Calculated properties

- monoclinic SnGe3Si2N8 (Pm), under biaxial strain of +1.6% in the (001) plane, other dimensions fixed: GGA-PBEsol (remark: doubtful) E_strain 6.765 meV atom⁻¹
- A-type La2O3, under biaxial strain of +1.6% in the (0001) plane, other dimensions fixed: PET-OMAD-S (machine-learned potential) (remark: doubtful: it relaxed to a cell whose proportions differ from the given one's by over 8%) E_strain 9.749 meV atom⁻¹, average in-plane stress (tensile positive) 5.472 GPa
- Ge3Si2 (R-3m), +2.4% biaxial strain in the (0001) plane, other dimensions held: Tersoff (force field) E_strain 15.67 meV atom⁻¹, average in-plane stress (tensile positive) 4.616 GPa
- orthorhombic ordered Ge0.5Si0.5O2 (Cmmm), [001], [100] shear strain component = +2.25%: MACE-MPA-0+D3(BJ) (machine-learned potential) E_strain 3.046 meV atom⁻¹, shearing stress 4.968 GPa
- trigonal InGaAlSb3 (P3m1), +1.5% strain applied along the [1-100] axis: HSE (remark: doubtful: it includes the strain energy of another functional's geometry) E_strain 0.877 meV atom⁻¹
- ordered WS0.5Se1.5, 2D sheet, biaxially strained in plane by -0.5%: PET-OMat-S (machine-learned potential) E_strain 0.625 meV atom⁻¹, avg. in-plane σ2D (tension > 0) -0.627 N/m
- orthorhombic InGaSeTe (Fmmm), biaxial ε∥ = +1.5%, (001) plane: r²SCAN E_strain 2.136 meV atom⁻¹, average in-plane stress (tensile positive) 0.836 GPa
- monoclinic ordered Si2.5Ge0.5N4 (Cc), biaxial ε∥ = +1%, (001) plane: r²SCAN E_strain 2.991 meV atom⁻¹, average in-plane stress (tensile positive) 4.797 GPa
- cubic ordered Cd0.75Zn0.25S (P-43m), biaxial ε∥ = -1%, (001) plane: GGA-PBEsol E_strain 0.850 meV atom⁻¹, average in-plane stress (tensile positive) -0.595 GPa
- monoclinic Cu4BiAs3S4 (Pm), biaxial ε∥ = -1.6%, (001) plane: SevenNet-l3i5 (machine-learned potential) E_strain 2.674 meV atom⁻¹, average in-plane stress (tensile positive) -1.279 GPa
- TaNbC2 (P-6), +2.25% uniaxial strain along [0001]: PET-OMat-S (machine-learned potential) E_strain 9.407 meV atom⁻¹, uniaxial stress (+ tensile, − compressive) 10.61 GPa
- tetragonal Bi2O2Se (I4/mmm), biaxial ε∥ = +3.6%, (110) plane: GGA-PBE E_strain 21.31 meV atom⁻¹, average in-plane stress (tensile positive) 4.515 GPa
- trigonal TlGaPAs (P3m1), +1% strain applied along the [0001] axis: GGA-PBEsol E_strain 0.831 meV atom⁻¹, uniaxial stress (+ tensile, − compressive) 1.140 GPa
- antifluorite Li2O, under biaxial strain of +3.6% in the (110) plane, other dimensions fixed: WC E_strain 12.28 meV atom⁻¹, average in-plane stress (tensile positive) 6.231 GPa
- monoclinic RhSi (P2_1/c), biaxial ε∥ = -0.5%, (100) plane: GGA-PBE E_strain 0.819 meV atom⁻¹, average in-plane stress (tensile positive) -1.844 GPa
- kappa-Co3AlC, [110], [001] shear strain component = +3%: PET-MAD-S 1.6 (machine-learned potential) E_strain 2.820 meV atom⁻¹, shearing stress 3.084 GPa
- orthorhombic SnPb2S3 (Immm), biaxial ε∥ = +4.5%, (001) plane: LAK E_strain 31.85 meV atom⁻¹, average in-plane stress (tensile positive) 3.920 GPa
- rhombohedral YSc2Al2N5 (R3m), biaxial ε∥ = +0.75%, (10-10) plane: GGA-PBE E_strain 1.501 meV atom⁻¹, average in-plane stress (tensile positive) 3.034 GPa
- orthorhombic CdHgSSe (Pmm2), biaxial ε∥ = +3.6%, (001) plane: r²SCAN E_strain 8.348 meV atom⁻¹, average in-plane stress (tensile positive) 1.350 GPa
- tetragonal Tl2TaNbO6 (P4/mmm), +3% strain applied along the [110] axis: GGA-PBE (remark: doubtful: it includes the strain energy of another functional's geometry) E_strain 3.032 meV atom⁻¹
- PbBi (P4/mmm), -2% biaxial strain in the (110) plane: PET-OMAD-S (machine-learned potential) E_strain 2.216 meV atom⁻¹, average in-plane stress (tensile positive) -0.624 GPa
- rhombohedral Mn2ZrTiO6 (R3), biaxial ε∥ = +3.6%, (0001) plane: GGA-PBEsol (remark: not the ground state; doubtful) E_strain 26.18 meV atom⁻¹
- tetragonal PdAuAg6 (P4/mmm), uniaxial strain ∥ [001]: -3%, transverse dimensions constant: SevenNet-0 (machine-learned potential) E_strain 6.041 meV atom⁻¹, uniaxial stress (+ tensile, − compressive) -3.696 GPa
- Sn3SeTe2 (C2/m), +1.6% uniaxial strain along [010]: PET-MAD-S 1.6 (machine-learned potential) E_strain 1.001 meV atom⁻¹, uniaxial stress (+ tensile, − compressive) 0.641 GPa